Calculated properties

gaseous ScCp2⁺, singlet, cation of: bis(cyclopentadienyl)scandium; ωB97X-D3(BJ); shortest center-to-ligand Sc-C distance 2.385 angstrom; max. central atom-ligand distance d(Sc-C) 2.391 angstrom; Cp(centroid)–Sc–Cp(centroid) angle 145 °
gaseous ScCp2(iBu); PBE0-D3(BJ); minimum Sc-C distance from the central atom to a ligand 2.222 angstrom; longest center-to-ligand Sc-C distance 2.488 angstrom; IAO charge on the central Sc 1.25 e; net Bader charge on the Sc center 1.79 e